Calculated properties

formula & space group & functional & formation energy from the elements [eV per atom] \\
\hline
LiLaSnP$_2$ & R3m, no. 160 & DFT-r2SCAN & -0.88 \\
Ca3Mg3Sb4 & P63mc & DFT-r2SCAN & -0.95 \\
Ba6NiCd2 & I4/m & DFT-r2SCAN & -0.07 \\
Cs$_4$BiBr$_3$ & C2/m, no. 12 & HSE06+D3 & -1.60 \\
Sc$_2$Si & Pnma, no. 62 & DFT-r2SCAN & -0.66 \\
CrMn$_2$AlB$_4$ & Pmmm, no. 47 & DFT-PBEsol & -0.47 \\
Cs$_2$Be$_2$O$_3$ & Fmm2, no. 42 & r2SCAN+rVV10 & -2.28 \\
InCrCl$_3$ & C2/c, no. 15 & r2SCAN+U & -1.18 \\